Computed values

With MACE-MPA-0 (machine-learned potential), we obtain for the orthorhombic UTcC2(001) surface (Pnma) (11.0 Å film) a surface energy of 2.21 J/m2.
Calculations on the orthorhombic Mg2Cd3Se2Te3(010) surface (Imm2) (6.7 Å film) with LDA (remark: doubtful: it includes the strain energy of another functional's geometry) yield a surface energy of 0.48 J/m2.
With HSE06, we obtain for the tetragonal CrCu8(110) surface (I4/mmm) (10.8 Å film) (remark: doubtful: it includes the strain energy of another functional's geometry) a surface energy of 1.40 J/m2.
With MACE-MPA-0 (machine-learned potential), we obtain for the cubic Ca2AgIn(110) surface (Fm-3m) (10.5 Å film) a surface energy of 0.53 J/m2.